Calculated properties

[HSE06] orthorhombic HfCoAs(001) (space group Pnma), 10.7 Å thick film: density of states within about 0.2 eV of the Fermi level = 0.321 states/eV per atom
[SG4] hexagonal Cu₃Sn (space group P6₃/mmc), Zr atom occupying a Sn lattice site (Zr_Sn), sublattice concentration 1/6: density of states within about 0.4 eV of the Fermi level = 0.326 states/eV per atom
[HSE06+D3(BJ)] monoclinic ordered HfS₀.₅Se₁.₂₅Te₀.₂₅ (space group Pm), neutral vacant Se site (Vac_Se) (site 2 of 5), vs. pure elements, 48 atoms/cell (remark: doubtful: it includes the strain energy of another functional's geometry): formation energy = 4.41 eV
[r²SCAN] TaW3Si8 (space group C2/m), (001) surface, 11.9 Å film: mean distance to the nearest neighbour = 2.548 Å, distance between the film's outermost nuclei = 10.31 Å, shortest distance between two atoms = 2.506 Å
[HISS] Ga6PAs2Sb3 (space group P3m1), neutral H interstitial, 36-atom cell: calculated gap between filled and empty levels = 0.000 eV
[PBEsol] orthorhombic In₁₃Bi₃ (space group Amm2), neutral vacant Bi site (Vac_Bi) (next to 2 Bi and 10 In), 32-site supercell: mean outward shift of the defect site's first shell of neighbours = -0.115 Å, largest shift of a host atom = 0.231 Å
[HSE06] rhombohedral Sc₃S₂ (space group R-3m), neutral Ar at an interstitial site (Arᵢ), in the scandium-rich limit, using a cell of 35 atoms (remark: doubtful: it includes the strain energy of another functional's geometry): formation energy = 4.09 eV
[MACE-MPA-0 (machine-learned potential)] orthorhombic HPN₂ (space group P2₁2₁2₁), neutral vacant N site (Vac_N) (3-fold site), vs. pure elements, 32 atoms/cell: formation energy = 2.66 eV
[vdW-DF2] orthorhombic TaNb₁₁(001) (space group Immm), 4.9 Å thick film: work function = 3.99 eV
[PET-MAD-S 1.6 (machine-learned potential)] hexagonal AgGa₃Al (space group P6₃mc): volume = 16.9 Å³/atom
[PET-OMat-S (machine-learned potential)] tetragonal Ti₃W₂Zn(110) (space group P4/mmm), 6.7 Å thick film: surface energy = 2.06 J/m2
[HSE06] orthorhombic Rh₂Si (space group Pnma), Ga atom occupying a Si lattice site (Ga_Si), sublattice concentration 1/8: density of states within about 0.4 eV of the Fermi level = 0.469 states/eV per atom
[r²SCAN] tetragonal BaCu₄O₄ (space group P4/nbm), La atom occupying a Ba lattice site (La_Ba), sublattice concentration 1/4: lattice constant a = 6.300 Å, lattice constant c = 6.451 Å, mean distance from the doped site to its 8 nearest neighbours = 2.551 Å, change in volume per atom = -3.942 %
[HSE06] alpha-Sr₂VO₄ (space group I4/mmm), Mn atom occupying a vanadium lattice site (Mn_V), sublattice concentration 1/5: density of states within about 0.4 eV of the Fermi level = 0.001 states/eV per atom, net spin moment of the cell = 7 μB, largest spin moment on one atom = 2.715 μB
[r2SCAN+rVV10] orthorhombic MgNiO₂ (space group Pmmm), Cu atom occupying a Ni lattice site (Cu_Ni), sublattice concentration 1/8: calculated widest gap near the Fermi level = 0.914 eV, calculated gap between filled and empty levels = 0.091 eV
[r2SCAN+D3(BJ)] monoclinic NbMo₃S₆Se₂ (space group Pm), Sb atom occupying a Se lattice site (Sb_Se) (next to 1 Mo and 2 Nb), sublattice concentration 1/4: density of states within about 0.4 eV of the Fermi level = 0.229 states/eV per atom